First-principles data

Crystal, Space group, Theory, Remark, Onset of direct absorption at 1 per μm [eV], Theoretical onset above band gap [eV], Onset of direct absorption at 10 per μm [eV], Direct absorption at 589 nm [per μm], Efficiency of an ideal solar cell 0.5 μm thick by direct absorption [%]
CaWF5, P21/c, r2SCAN+U shifted to the HSE06 gap, -, 4.89, 1.79, 8.09, 0.00, 0.1
KCa2Br5, Immm, r2SCAN+rVV10 shifted to the HSE06 gap, -, 5.19, 0.26, 5.65, 0.00, 0.0
CaInTaO5, C2/c, r2SCAN shifted to the HSE06 gap, -, 4.80, 0.50, 5.43, 0.00, 0.0
C12H28Br12Cu6N4Pb, R-3, r2SCAN+rVV10 shifted to the HSE06 gap, -, 3.96, 0.23, 4.10, 0.00, 0.0
Tl2BaP4O12, I-4, r2SCAN shifted to the HSE06 gap, -, 5.97, 0.36, 6.02, 0.00, 0.0
X1-Nd2SiO5, -, r2SCAN shifted to the HSE06 gap, 4f levels left out, 6.56, 0.18, 6.79, 0.00, 0.0
GaCmTeO6, P-31c, r2SCAN shifted to the HSE06 gap, -, 4.73, 0.15, 5.53, 0.00, 0.0
La2Zr2O5Se2, I4/mmm, r2SCAN shifted to the HSE06 gap, -, 3.25, 0.48, 4.16, 0.00, 2.9